Calculations on Cu on Ge's site in rutile GeO2 (space group P42/mnm) (charge 0, spin 3/2, about Cs symmetry, nucleus: Cu with 6 O at 1.90 to 1.98 Å, part of the defect and with the most spin) with r²SCAN on HSE06 geometries (remark: transition-metal guests' couplings missed their lab check; the orbital term is left out, and may be large) yield a ⁶³Cu anisotropic hyperfine constant b (A∥ = a + 2b) of -8.69 MHz.

With r²SCAN on HSE06 geometries, we obtain for the Cu<sub>i</sub>–N<sub>O</sub> pair in corundum (aluminum oxide) (charge +1, spin 1/2, about C1 symmetry, nucleus: Cu with 1 N at 1.90 Å, 5 O at 1.96 to 2.05 Å and 2 Al at 2.22 to 2.25 Å, part of the defect and with the most spin) (remark: transition-metal guests' couplings missed their lab check; the orbital term is left out, and may be large) a ⁶³Cu anisotropic hyperfine constant b (A∥ = a + 2b) of 234 MHz.